rutile-type PdF2 (P42/mnm) by PBEsol => density of states within about 0.2 eV of the Fermi level 0.764 states/eV per atom
Ta2Zr3CN4 (I4/mmm) by PBEsol => density of states within about 0.2 eV of the Fermi level 0.306 states/eV per atom
rhombohedral WB2 (R-3m) by PBEsol => density of states within about 0.2 eV of the Fermi level 0.295 states/eV per atom, Drude plasma energy (mean over directions) 6.732 eV, Drude plasma energy (in the basal plane) 6.068 eV, Drude plasma energy (along c) 7.895 eV, resistivity times mean free path, ρλ (mean over directions) 8.161 10⁻¹⁶ Ω m², resistivity times mean free path, ρλ (in the basal plane) 9.399 10⁻¹⁶ Ω m²
tetragonal TiMoRu3Co3 (P4mm), under 2 GPa by PBEsol => density of states within about 0.2 eV of the Fermi level 1.127 states/eV per atom
cubic W (Fm-3m) by PW91 => density of states within about 0.2 eV of the Fermi level 1.299 states/eV per atom, mean Fermi velocity 4.723 10⁵ m/s
LaV2BiO6 (R32) by PBEsol => density of states within about 0.2 eV of the Fermi level 0.609 states/eV per atom, spin polarisation near the Fermi level 91.56 %, largest spin moment on one atom 1.673 μB
hexagonal Au2SnBi (P-6m2) by PBEsol => density of states within about 0.2 eV of the Fermi level 0.421 states/eV per atom, Drude plasma energy (mean over directions) 7.174 eV, Drude plasma energy (in the basal plane) 7.479 eV, Drude plasma energy (along c) 6.521 eV, resistivity times mean free path, ρλ (mean over directions) 11.00 10⁻¹⁶ Ω m², resistivity times mean free path, ρλ (in the basal plane) 10.28 10⁻¹⁶ Ω m²
bct Sn (I4/mmm) by PBE+D3 => density of states within about 0.2 eV of the Fermi level 0.524 states/eV per atom, mean Fermi velocity 15.33 10⁵ m/s
TaSi2 (Fddd) by r2SCAN => density of states within about 0.2 eV of the Fermi level 0.231 states/eV per atom, melting point 2067 K [measured: TaSi2 (phase not stated): melting point = 2040 °C (congruent)]
monoclinic IrCo (Pm), -3% (010) biaxial strain by optB88-vdW => density of states within about 0.2 eV of the Fermi level 1.305 states/eV per atom, spin polarisation near the Fermi level -11.07 %, largest spin moment on one atom 1.443 μB
trigonal FeNiSbI (P3m1) by PBE => density of states within about 0.2 eV of the Fermi level 0.985 states/eV per atom, mean Fermi velocity 2.309 10⁵ m/s, spin polarisation near the Fermi level -33.54 %, largest spin moment on one atom 1.090 μB
La2Ni2In (P4/mbm) by PBEsol => density of states within about 0.2 eV of the Fermi level 0.653 states/eV per atom